Compound & Space group & Functional & Remark & Result \\
\hline
manganese vanadium oxide Mn$_2$V$_2$O$_9$ & C2/m & r2SCAN & - & average volume per atom 14.6 Å^3/atom \\
sodium manganese palladium oxide Na$_3$Mn$_4$Pd$_8$O$_{24}$ & C2/m & r2SCAN+U & the magnetic order is undecided & net spin moment 0.38 Bohr magnetons per atom \\
Cs$_2$NiSbAs & P2$_1$/m & r2SCAN & - & crystal density 4.92 g/cc; E$_{hull}$ (compound itself excluded from the hull) 37 meV atom⁻¹; E$_{coh}$ per atom 2.79 eV atom⁻¹ \\
thallium chromium selenide TlCrSe$_2$ & R3m & r2SCAN+rVV10 & - & crystal density 7.44 g/cc; E$_{hull}$ (compound itself excluded from the hull) -11 meV atom⁻¹; E$_{coh}$ per atom 3.60 eV atom⁻¹; density of states at the Fermi level 0.08 per eV per atom \\